DFT results

Q: What does optB88-vdW//rev-vdW-DF2 give for the elementary step COH* → OH* + C* on RuAl(100) with Al termination (remark: not checked against measurements)?
A: The reaction energy (each species adsorbed separately) is -1.53 eV.

Q: What does r2SCAN+rVV10 give for the reaction O-H* + HfCpCl3 → O-Hf(C5H5)Cl2* + HCl (HfCpCl3 = trichloro(cyclopentadienyl)hafnium) on amorphous Al2O3 with 7.2 OH per nm² (1.11 nm² cell) (remark: not checked against measurements; one patch of a glass that a learned potential made; other bonds change too; the slab has a lower form)?
A: The reaction energy (from the separated reactants to the adsorbed products) is -1.19 eV, the reaction energy (from the separated reactants to the separated products) is -0.65 eV and the desorption energy of the gaseous product is 0.54 eV.

Q: What does ωB97M-V/SMD//B3LYP-D4 give for intermediate 2 of the GeF3-OGe(OH)3 + HF2⁻ reaction in water (Ge–O scission, cluster model of GeO2) (3 further explicit waters, etchant at 1 mol/L, associative path; at this point: adduct)?
A: The Ge-O Wiberg bond order (bond to the leaving group) is 0.58, the intrinsic atomic orbital charge on the central Ge is 1.84 e and the intrinsic atomic orbital charge on the leaving O is -0.93 e.

Q: What does HSE06 give for copper replacing zirconium in monoclinic zirconium dioxide (charge -2, spin 1/2, about C1 symmetry, nucleus: O with 1 Cu at 1.91 Å and 2 Zr at 1.99 to 2.11 Å, 1.91 Å from the atom with the most spin)?
A: The isotropic ¹⁷O hyperfine coupling a is -42.7 MHz, the axial ¹⁷O hyperfine coupling b (A∥ = a + 2b) is -10.1 MHz, the quadrupole coupling eQVzz/h of ¹⁷O is -2.49 MHz, the field-gradient asymmetry η is 0.37, the net spin on the atom (in its Voronoi cell) is 0.056 electrons and the net s spin on the atom (in its PAW sphere) is 0.005 electrons.